Simulation summary

Task: estimate the r2SCAN molecular dynamics result for the recoil ejection of GeF from the surface of surface obtained by adding 1.6 HF units per nm² to clean Ge(100) with p(2×2) dimer buckling (COM kick to GeF along the outward normal, E<sub>recoil</sub> = 6.676 eV, 3 Ge-Ge bonds to slab, group's Ge at depth 1.68 Å from topmost atom, A<sub>cell</sub> = 1.28 nm², T = 0 K, one run).
Answer: perpendicular kinetic energy E<sub>⊥</sub> of GeF at 145.3 fs 1.11 eV, perpendicular kinetic energy E<sub>⊥</sub> of GeF at 179.8 fs 0.84 eV and perpendicular kinetic energy E<sub>⊥</sub> of GeF at 220.3 fs 0.68 eV